[r²SCAN] Ti6O (space group P-31m), -3.6% biaxial strain in the (11-20) plane, other dimensions held: density of electronic states g(E) within roughly 0.2 eV on either side of the Fermi level = 0.642 states/eV per atom, average in-plane stress (tensile positive) = -14.09 GPa
[GGA-PBEsol] Rh5Al3 (space group Cmmm): density of electronic states g(E) within roughly 0.2 eV on either side of the Fermi level = 0.640 states/eV per atom